- AgCrSe$_{2}$ (silver chromium selenide) (R3m): DFT (PBE) frequency of the lowest Γ-point optical mode (negative values denote imaginary frequencies) 40.92 cm^-1